Computed values

| Crystal | Symmetry | System | Method | Remark | Result |
|---|---|---|---|---|---|
| Si(100)-(2×1), with one H on each dimer atom | - | reaction Si-H* + Si(OEt)4 → Si-Si(OEt)3* + EtOH (ligand exchange on a hydrogen-ended surface), 1.18 nm² cell | rev-vdW-DF2//r2SCAN+rVV10 | not checked against measurements | precursor-state adsorption energy before reaction (negative = bound) -0.56 eV; reaction energy ΔE, separated reactants → separated products 0.58 eV; overall reaction energy at the best site found, separated reactants to separated products 0.51 eV; reaction energy from separated reactants to adsorbed products, before desorption 0.27 eV; desorption energy of the volatile product 0.32 eV |
| adsorbate-free cubic-phase TaN(100) with structural distortion | - | surface Ta atom (bonded to 5 N, and to 2 C of the adsorbate; 0.6 Å below the adsorbate-free surface's top heavy atom) beside intact adsorbed aniline, coverage 0.65 per nm² | r2SCAN ΔSCF on r2SCAN+rVV10 geometries | its lab check passed, but had no case like this; the thin slab distorts; the surface is metastable, as it has a lower form; the slab is probably too thin, so it may be 0.4 eV off | binding energy offset of the tantalum 4f7/2 photoemission peak from the substrate's own peak -0.20 eV; initial-state contribution to the Ta 4f7/2 core-level shift relative to the substrate peak -0.29 eV; final-state term of ΔE_B(Ta 4f7/2) relative to the substrate peak 0.09 eV |
| tetragonal Ru₂Al₃ | I4/mmm | Al-on-Ru antisite | r2SCAN + dilute-defect thermodynamics | not checked against measurements | low-temperature effective formation energy at exact stoichiometry 1.78 eV |
| α-Al2O3 | R-3c | F on O's site, charge 0, spin 1/2, about C2 symmetry, nucleus: Al with 1 F at 1.78 Å and 5 O at 1.85 to 1.97 Å, 2.96 Å from the atom with the most spin, mean of 2 alike | HSE06 | this charge is never the stable one | ²⁷Al nuclear quadrupole coupling constant (NQCC) -2.83 MHz; η 0.67; spin density integrated over the atom's Voronoi cell 0.009 electrons; atomic s spin population ρ_s (PAW sphere) 0.002 electrons; N_p↑ − N_p↓ in the atom's PAW sphere 0.002 electrons |